Task: estimate the DFT (LDA) result for AuGeSc (F-43m) (uniaxial strain ∥ [111]: +1.6%, transverse dimensions constant).
Answer: calculated smallest direct gap 0.870 eV

Q: What does DFT-HSE06 give for GaNaSeTe (I2_12_12_1)?
A: The calculated smallest direct gap is 2.549 eV.

Q: What does DFT-PBEsol give for CsLiS (P4/nmm)?
A: The calculated smallest direct gap is 2.483 eV.

Task: estimate the DFT-HSE06 result for Br2Li4O (I4/mmm) (+1.5% axial strain in the [110] direction).
Answer: calculated smallest direct gap 6.163 eV, energy relative to the unstrained cell 0.646 meV/atom and uniaxial stress, positive in tension 0.909 GPa